Computed values

DFT (r2SCAN) gives tetragonal BeZnSi₂As₄ (P-42c, tetragonal) a magnetization M of 0.00 μB per atom.
DFT (r2SCAN) predicts that Ti4MoN5 (I4/mmm) has a magnetization M of 0.00 μB per atom.